Computed values

With HISS, we obtain for interstitial H near the interface of Si3N4 on Si(001) (8.5 Å into the Si from interface 1, bonded to 2 Si at charge +1, bonded to 1 Si at charge -1) (remark: one site in one model; a metastable level in HSE06; the same calculation in HSE06 missed its lab check) a (+1/0) charge transition level above the Si VBM of 1.21 eV and a (0/-1) charge transition level above the Si VBM of 1.06 eV.
Calculations on the reaction 3 AlH3(N(CH3)3)(g) + 1/2 [Cu(Me-amd)]2(g) → CuAl2(s) + AlH2(Me-amd)(g) + 3 N(CH3)3(g) + 7/2 H2(g) (Me-amd: N,N'-dimethylacetamidinate) with r²SCAN+rVV10//rev-vdW-DF2 (remark: this method missed its lab check, putting depositions too far uphill) yield an E_elec(products) − E_elec(reactants) of -1.64 eV, a Gibbs free energy of reaction at 200 °C and 1 bar partial pressure of each gas of -4.32 eV, a Gibbs free energy of reaction at 300 °C and 1 bar partial pressure of each gas of -4.84 eV and a Gibbs free energy of reaction at 400 °C and 1 bar partial pressure of each gas of -5.36 eV.